First-principles data

AlSb (space group F-43m), +1.5% shear strain between [110] and [001]; DFT-r2SCAN; lowest optical phonon at the zone centre (negative if imaginary) 312.3 cm⁻¹
Al2LaPt3 (space group P6/mmm), +2.25% shear deformation between [0001] and [11-20]; DFT-r2SCAN; lowest optical phonon at the zone centre (negative if imaginary) 12.22 cm⁻¹
Ca3WO6 (space group P21/c), -1.2% biaxial strain in the (100) plane; DFT-r2SCAN; lowest optical phonon at the zone centre (negative if imaginary) 76.97 cm⁻¹
Cu3SnTe4 (space group I-42m); DFT-PBEsol; lowest optical phonon at the zone centre (negative if imaginary) 54.94 cm⁻¹